DFT results

r2SCAN meta-GGA run on polar Pca2₁ orthorhombic ZrO2, (101) film at -1% biaxial strain, uniform polarization reversal through the tetragonal structure (remark: the same calculation in r2SCAN+rVV10 missed its lab check; real films switch at far lower fields) finished: intrinsic Ec from the steepest slope of the path (forward) = 10.3 MV/cm, ideal coercive field from the steepest point of the switching energy profile, backward = 10.3 MV/cm
r2SCAN meta-GGA run on wurtzite GaN co-doped with Li (12.5% of cation sites) and Si (25% of cation sites), stress-free, one quasi-random Ga30Si12Li6N48 cell, uniform polarization reversal through the layered hexagonal structure (remark: the same calculation in r2SCAN+rVV10 missed its lab check; real films switch at far lower fields) finished: intrinsic Ec from the steepest slope of the path (forward) = 45.7 MV/cm, ideal coercive field from the steepest point of the switching energy profile, backward = 52.6 MV/cm
DFT-LDA run on wurtzite AlN co-doped with Si on 2.08% of cation sites and C on 2.08% of anion sites, stress-free, one quasi-random Al47SiCN47 cell, uniform polarization reversal through the layered hexagonal structure (remark: the same calculation in r2SCAN+rVV10 missed its lab check; real films switch at far lower fields) finished: intrinsic Ec from the steepest slope of the path (forward) = 28.5 MV/cm, ideal coercive field from the steepest point of the switching energy profile, backward = 28.5 MV/cm
DFT (PBEsol) run on wurtzite ZnO with Na on 8.33% of the cation sites and Ga on 8.33% of the cation sites, stress-free, one quasi-random Zn40Na4Ga4O48 cell, uniform polarization reversal through the layered hexagonal structure (remark: the same calculation in r2SCAN+rVV10 missed its lab check; real films switch at far lower fields) finished: intrinsic Ec from the steepest slope of the path (forward) = 16.4 MV/cm, ideal coercive field from the steepest point of the switching energy profile, backward = 15.6 MV/cm
r2SCAN meta-GGA run on ZrO2:(Ca,Ta) in the polar Pca2₁ phase, on 6.25% and 12.5% of cation sites respectively, stress-free, one quasi-random Zr26Ta4Ca2O64 cell, uniform polarization reversal with the polar and spacer layers swapping roles (remark: the same calculation in r2SCAN+rVV10 missed its lab check; the saddle didn't fully converge; another path to the same state is lower; real films switch at far lower fields) finished: intrinsic Ec from the steepest slope of the path (forward) = 6.7 MV/cm, ideal coercive field from the steepest point of the switching energy profile, backward = 7.6 MV/cm
r2SCAN+rVV10 run on wurtzite AlN with Zn on 8.33% of the cation sites and Zr on 8.33% of the cation sites, (0001) film at -2% biaxial strain, one quasi-random Al40Zn4Zr4N48 cell, uniform polarization reversal through the layered hexagonal structure (remark: this method missed its lab check; real films switch at far lower fields) finished: intrinsic Ec from the steepest slope of the path (forward) = 40.7 MV/cm, ideal coercive field from the steepest point of the switching energy profile, backward = 40.8 MV/cm
DFT (PBEsol) run on polar Pca2₁ phase of HfO2 with 6.25 cat.% Mg and compensating vacancies on 3.12% of O sites, (001) film at -2% biaxial strain, one quasi-random Hf30Mg2O62 cell, uniform polarization reversal through the tetragonal structure (remark: the same calculation in r2SCAN+rVV10 missed its lab check; the tetragonal structure is distorted; real films switch at far lower fields) finished: intrinsic Ec from the steepest slope of the path (forward) = 14.5 MV/cm, ideal coercive field from the steepest point of the switching energy profile, backward = 12.1 MV/cm
DFT-LDA run on polar Pca2₁ phase of Hf0.5Zr0.5O2 with 6.25 cat.% Lu and compensating vacancies on 1.56% of O sites, (001) film at -2% biaxial strain, one quasi-random Hf15Zr15Lu2O63 cell, uniform polarization reversal with the polar and spacer layers swapping roles (remark: the same calculation in r2SCAN+rVV10 missed its lab check; real films switch at far lower fields) finished: intrinsic Ec from the steepest slope of the path (forward) = 9.5 MV/cm, ideal coercive field from the steepest point of the switching energy profile, backward = 8.3 MV/cm
r2SCAN meta-GGA run on Pca2₁ Hf0.5Zr0.5O2 with 6.25% Sc on cation sites and 3.12% Cl on anion sites, stress-free, one quasi-random Hf15Zr15Sc2O62Cl2 cell, uniform polarization reversal with oxygen crossing the cation planes, through Pbcm (remark: the same calculation in r2SCAN+rVV10 missed its lab check; real films switch at far lower fields) finished: intrinsic Ec from the steepest slope of the path (forward) = 14.7 MV/cm, ideal coercive field from the steepest point of the switching energy profile, backward = 14.2 MV/cm
r2SCAN meta-GGA run on wurtzite-structure AlN with 6.25% cation-site occupancy by hafnium and 2.08% charge-compensating metal-site vacancies, (0001) film at +3% biaxial strain, one quasi-random Al44Hf3N48 cell, uniform polarization reversal through the layered hexagonal structure (remark: the same calculation in r2SCAN+rVV10 missed its lab check; real films switch at far lower fields) finished: intrinsic Ec from the steepest slope of the path (forward) = 17.6 MV/cm, ideal coercive field from the steepest point of the switching energy profile, backward = 17.7 MV/cm
r2SCAN+rVV10 run on wurtzite-structure AlN with 6.25% cation-site occupancy by silicon and 2.08% charge-compensating metal-site vacancies, (0001) film at +2% biaxial strain, one quasi-random Al44Si3N48 cell, uniform polarization reversal through the layered hexagonal structure (remark: this method missed its lab check; real films switch at far lower fields) finished: intrinsic Ec from the steepest slope of the path (forward) = 28.4 MV/cm, ideal coercive field from the steepest point of the switching energy profile, backward = 28.5 MV/cm
r2SCAN meta-GGA run on polar Pca2₁ phase of HfO2 with 6.25 cat.% Gd and compensating vacancies on 1.56% of O sites, (001) film at -1% biaxial strain, one quasi-random Hf30Gd2O63 cell, uniform polarization reversal through the tetragonal structure (remark: the same calculation in r2SCAN+rVV10 missed its lab check; the tetragonal structure is distorted; real films switch at far lower fields) finished: intrinsic Ec from the steepest slope of the path (forward) = 20.1 MV/cm, ideal coercive field from the steepest point of the switching energy profile, backward = 11.2 MV/cm
DFT (PBEsol) run on polar orthorhombic (Pca21) HfO2 with Sc on 12.5% of the cation sites and compensating vacancies on 3.12% of the O sites, (001) film at -2% biaxial strain, one quasi-random Hf28Sc4O62 cell, uniform polarization reversal through the tetragonal structure (remark: the same calculation in r2SCAN+rVV10 missed its lab check; the tetragonal structure is distorted; real films switch at far lower fields) finished: intrinsic Ec from the steepest slope of the path (forward) = 18.6 MV/cm, ideal coercive field from the steepest point of the switching energy profile, backward = 10.4 MV/cm
r2SCAN meta-GGA run on polar orthorhombic ZrO2 (Pca2₁) with N on 3.12% of anion sites, charge-compensated by vacancies on 1.56% of O sites, (001) film at -2% biaxial strain, Zr32O61N2 cell, uniform polarization reversal with oxygen crossing the cation planes, through Pbcm (remark: the same calculation in r2SCAN+rVV10 missed its lab check; real films switch at far lower fields) finished: intrinsic Ec from the steepest slope of the path (forward) = 18.0 MV/cm, ideal coercive field from the steepest point of the switching energy profile, backward = 16.5 MV/cm
r2SCAN meta-GGA run on wurtzite AlN co-doped with Li (4.17% of cation sites) and Si (8.33% of cation sites), stress-free, one quasi-random Al42Si4Li2N48 cell, uniform polarization reversal through the layered hexagonal structure (remark: the same calculation in r2SCAN+rVV10 missed its lab check; real films switch at far lower fields) finished: intrinsic Ec from the steepest slope of the path (forward) = 32.6 MV/cm, ideal coercive field from the steepest point of the switching energy profile, backward = 32.9 MV/cm
r2SCAN+rVV10 run on Al0.75Sc0.25N (wurtzite), O content 6.25% of anion sites, compensating cation vacancies 2.08% of cation sites, (0001) film at -1% biaxial strain, one quasi-random Al35Sc12N45O3 cell, uniform polarization reversal through the layered hexagonal structure (remark: this method missed its lab check; real films switch at far lower fields) finished: intrinsic Ec from the steepest slope of the path (forward) = 32.1 MV/cm, ideal coercive field from the steepest point of the switching energy profile, backward = 30.8 MV/cm
DFT (PBEsol) run on polar orthorhombic ZrO2 (S.G. 29, Pca21), 3.12% O site vacancies, uncompensated, (001) film at -2% biaxial strain, Zr32O62 cell, uniform polarization reversal through the tetragonal structure (remark: the same calculation in r2SCAN+rVV10 missed its lab check; real films switch at far lower fields) finished: intrinsic Ec from the steepest slope of the path (forward) = 11.3 MV/cm, ideal coercive field from the steepest point of the switching energy profile, backward = 11.5 MV/cm
DFT-LDA run on polar Pca2₁ phase of ZrO2 with 6.25 cat.% Nd and compensating vacancies on 1.56% of O sites, (111) film at +2% biaxial strain, one quasi-random Zr30Nd2O63 cell, uniform polarization reversal through the tetragonal structure (remark: the same calculation in r2SCAN+rVV10 missed its lab check; probably an upper bound; the tetragonal structure is distorted; real films switch at far lower fields) finished: intrinsic Ec from the steepest slope of the path (forward) = 8.6 MV/cm, ideal coercive field from the steepest point of the switching energy profile, backward = 5.5 MV/cm
DFT (PBEsol) run on polar orthorhombic (Pca21) Hf0.5Zr0.5O2 with Ca on 3.12% of the cation sites and Ta on 6.25% of the cation sites, stress-free, one quasi-random Zr15Hf14Ta2CaO64 cell, uniform polarization reversal with oxygen crossing the cation planes, through Pbcm (remark: the same calculation in r2SCAN+rVV10 missed its lab check; real films switch at far lower fields) finished: intrinsic Ec from the steepest slope of the path (forward) = 16.8 MV/cm, ideal coercive field from the steepest point of the switching energy profile, backward = 17.2 MV/cm
DFT-LDA run on ZrO2:(La,Mo) in the polar Pca2₁ phase, on 12.5% and 6.25% of cation sites respectively, stress-free, one quasi-random Zr26La4Mo2O64 cell, uniform polarization reversal with oxygen crossing the cation planes, through Pbcm (remark: the same calculation in r2SCAN+rVV10 missed its lab check; real films switch at far lower fields) finished: intrinsic Ec from the steepest slope of the path (forward) = 15.4 MV/cm, ideal coercive field from the steepest point of the switching energy profile, backward = 18.6 MV/cm
DFT (PBEsol) run on HfO2:Ce (Pca2₁, Ce on 6.25% of cation sites), (001) film at +3% biaxial strain, one quasi-random Hf30Ce2O64 cell, uniform polarization reversal with oxygen crossing the cation planes, through Pbcm (remark: the same calculation in r2SCAN+rVV10 missed its lab check; real films switch at far lower fields) finished: intrinsic Ec from the steepest slope of the path (forward) = 15.8 MV/cm, ideal coercive field from the steepest point of the switching energy profile, backward = 15.9 MV/cm
DFT-LDA run on wurtzite AlN co-doped with Ca (16.7% of cation sites) and Zr (16.7% of cation sites), (0001) film at -2% biaxial strain, one quasi-random Al32Ca8Zr8N48 cell, uniform polarization reversal through the layered hexagonal structure (remark: the same calculation in r2SCAN+rVV10 missed its lab check; real films switch at far lower fields) finished: intrinsic Ec from the steepest slope of the path (forward) = 33.2 MV/cm, ideal coercive field from the steepest point of the switching energy profile, backward = 34.3 MV/cm
DFT (PBEsol) run on wurtzite Al0.67Sc0.33N with C on 2.08% of the anion sites and O on 2.08% of the anion sites, stress-free, one quasi-random Al32Sc16CN46O cell, uniform polarization reversal through the layered hexagonal structure (remark: the same calculation in r2SCAN+rVV10 missed its lab check; real films switch at far lower fields) finished: intrinsic Ec from the steepest slope of the path (forward) = 8.9 MV/cm, ideal coercive field from the steepest point of the switching energy profile, backward = 7.5 MV/cm
r2SCAN+rVV10 run on wurtzite AlN with Zn on 16.7% of the cation sites and Hf on 16.7% of the cation sites, (0001) film at -1% biaxial strain, one quasi-random Al32Zn8Hf8N48 cell, uniform polarization reversal through the layered hexagonal structure (remark: this method missed its lab check; real films switch at far lower fields) finished: intrinsic Ec from the steepest slope of the path (forward) = 32.1 MV/cm, ideal coercive field from the steepest point of the switching energy profile, backward = 32.1 MV/cm